Calculated properties

Within LAK, PtNi3Ge2 [P-6m2] is found to have a density of electronic states g(E) within roughly 0.2 eV on either side of the Fermi level of 0.573 states/eV per atom.
KLuTe2 [R-3m] was studied in PBEsol+SOC, where its hole effective mass (harmonic mean over directions) equals 0.240 m0.
Within MACE-MPA-0 (machine-learned potential), Hf3S4Te2 [P3m1] (remark: doubtful: it includes the strain energy of another functional's geometry) is found to have an E_f of -1.32 eV atom⁻¹.
Within PET-OMat-S (machine-learned potential), orthorhombic TiZr3Pt4 [Pmmm, #47] is found to have an E_f of -0.91 eV atom⁻¹.
trigonal Ni5Ag3In4 [P3m1, #156] was studied in r2SCAN, where its average volume per atom equals 15.4 A^3/atom.
rhombohedral YCuF6 [R-3m, #166] was studied in MS-PBEl, where its magnetization M equals 0.00 μB per atom.
Within PBEsol, rhombohedral Ga2YB2N5 [R3m, #160] is found to have a me* of 0.37 m0.
BaPbAsCl [Pmm2] was studied in rVV10, where its average volume per atom equals 33.2 A^3/atom.